DFT results

1. BaZr(AsO4)2 (#12): r2SCAN electron effective mass along [010] 0.61 m0, effective mass of electrons along the crystallographic a axis 1.1 m0
2. InVTe3 (P21/m): r2SCAN+rVV10 electron effective mass at 15° from the a axis 0.21 m0, electron effective mass along [010] 0.40 m0, me* at 15° from the ab-plane normal 0.56 m0
3. CaCu2SnS4 (I-42m): r2SCAN electron effective mass in the ab plane 0.30 m0, me* along c 0.22 m0
4. Ba2Si5N8 (#31): r2SCAN me* along c 0.64 m0, effective mass of electrons along the crystallographic a axis 2.1 m0, electron effective mass along [010] 4.4 m0
5. LaBi2O4I (#123): r2SCAN electron effective mass in the ab plane 0.19 m0, me* along c 0.61 m0
6. NaIn2PuBr6 (R3): r2SCAN+rVV10 electron effective mass in the ab plane 34 m0, me* along c 21 m0
7. C15H17AuBrN5 (#2): r2SCAN+rVV10 effective mass of electrons along the crystallographic a axis 0.79 m0, electron effective mass me* at 17° to [111] 5.8 m0
8. AgVBr4 (#15): r2SCAN+U+rVV10 electron effective mass at 8° from the a axis 3.1 m0, electron effective mass along [010] 8.1 m0, me* at 8° from the ab-plane normal 9.6 m0